HSE06 gives GaNi₂Zn (space group P4/mmm) (remark: doubtful: it relaxed to a cell whose proportions differ from the given one's by over 8%) a density of states within about 0.2 eV of the Fermi level of 0.412 states/eV per atom and a mean Fermi velocity of 6.055 10⁵ m/s.